Calculated properties

- wurtzite GaAs: r2SCANh total magnetic moment per atom 0.0 μB per atom
- monoclinic FePtSb₆ (iron platinum antimonide) [C2/m]: r²SCAN bulk modulus B0 94 GPa
- orthorhombic WNiB (tungsten nickel boride) [Pnma]: r²SCAN bulk modulus B0 336 GPa
- orthorhombic NaFePO₄ [Pna2₁]: HSE06, on the structure from r2SCAN+U, of the electrons alone, at long wavelengths RI 1.557, n_max − n_min 0.002 [experiment: NaFePO4 (maricite, Pnma): refractive index 1.695 (at 589 nm)]